We ran PBE on a two-dimensional structure of RuNbTe4 (constrained to the TaNbTe4 lattice) and found that its density of states within about 0.2 eV of the Fermi level is 0.250 states/eV per atom. When BN in P-6m2 is calculated with GFN1-xTB (tight binding), the shear modulus (Hill average) is 78.63 GPa, the Young's modulus (Hill average) is 195.1 GPa, the elastic constant C11 is 837.4 GPa, the elastic constant C12 is 238.8 GPa, the elastic constant C13 is 0.90 GPa and the elastic constant C33 is 9.90 GPa. Measurements on BN (cubic, F-43m) find a shear modulus of 405 GPa (polycrystal, 298 K). Measurements on BN (hexagonal, P63/mmc) find a Young's modulus of 33.9 GPa (ceramic, 297 K, hot-pressed, 97% BN, perpendicular to molding pressure).